| formula | system | functional | remark | result |
|---|---|---|---|---|
| hydroxylated anatase TiO2(001), with 4.7 terminal OH per nm² | reaction O-H* + GaMe3 → O-GaMe2* + CH4 (first ligand exchange), 1.28 nm² cell | HSE06-D3(BJ)//r2SCAN+rVV10 | r2SCAN+rVV10 missed its lab check on barriers | ΔE‡ (from the adsorbed state) 0.58 eV; TS energy vs. separated reactants -0.43 eV; reverse barrier from the adsorbed products 1.36 eV |
| aminated monoclinic HfO₂(001) slab with 3.8 NH₂ and 3.8 OH per nm², both in bridge sites | C atom (bonded to 2 C and O) of intact adsorbed hexafluoroacetylacetone (enol), adsorbed at a surface density of 0.95 × 10¹⁴ per cm² | PBEsol ΔSCF on r2SCAN+rVV10 geometries | its lab check passed, but had no case like this; the surface is metastable, as it has a lower form; at best metastable, as a reacted form is lower; a bond of the surface opens | binding energy E_b of the carbon 1s level with respect to the vacuum level of the surface without adsorbates (calibrated to one measured line) 291.16 eV |
| out-of-plane pair of neighboring C_S substitutions in unsupported monolayer 2H-WS₂ | - | r2SCAN+rVV10 | not checked against measurements | formation energy when neutral (from graphite and α-S) 7.11 eV |
| amorphous Al₂O₃ layer contacted on both sides by Pt(111) | O atom (bonded to 3 Al at 1.84 to 2.27 Å and 1 Pt at 2.12 Å; 2.5 Å into the amorphous Al2O3 from the electrode's outer plane) in a stack | PBEsol ΔSCF on r2SCAN geometries | atoms' shifts narrowly missed their lab check; one small model of the interface; the shift's zero is unsure by a few tenths of an eV | ΔBE(O 1s) vs. the mean in amorphous Al₂O₃ at 3–5.5 Å from the metal -0.93 eV; initial-state O 1s binding-energy shift, referenced to the average in the a-Al₂O₃ at 3–5.5 Å from the metal 0.51 eV; O 1s binding-energy shift due to final-state effects (reference: average line in amorphous Al₂O₃, 3 to 5.5 Å from the metal) -1.44 eV |
| Ga₂O₃ with an amorphous structure | O atom (bonded to 3 Ga; 2.73 Å from the defect) at an O vacancy (charge +2; the missing O was bonded to 3 Ga; nearest metals Ga at 1.9 Å, Ga at 1.9 Å, Ga at 2.0 Å, Ga at 3.1 Å and Ga at 3.2 Å) | r2SCAN | such values missed their lab check; a learned potential made the glass | electric quadrupole coupling constant C_Q of the O-17 nucleus 6.23 MHz; EFG asymmetry parameter η 0.12 |
| O diffusion in bulk fcc Au | - | r2SCAN | this method missed its lab check | energy barrier for interstitial O migration 0.57 eV |
| loss of one H atom from adsorbed CH₃CH(CH₃)OH to the Rh(111) surface, leaving CH₃CH(CH₂)OH* and H*, at a CH₂CHCH₂ precoverage of 3.0 per nm² | 1.01 nm² surface supercell | rev-vdW-DF2 | - | TS C···H distance (bond cleavage) 1.53 Å; abs(ν_imag) at the TS, rigid slab 951 cm⁻¹; q_ads(TS), net Bader charge -0.10 e; zero-point vibrational energy correction to the forward reaction barrier -0.17 eV |
| pristine TiN (100) facet | C atom (bonded to 3 H and Al; one of 2 alike) of intact adsorbed AlHMe2, adsorbed at a surface density of 0.86 × 10¹⁴ per cm² | r2SCAN ΔSCF on r2SCAN+rVV10 geometries | its lab check passed, but had no case like this; the hole is probably overscreened in this small cell | C 1s core-level binding energy (CLBE, Fermi-level reference, aligned to one measured peak) 284.66 eV |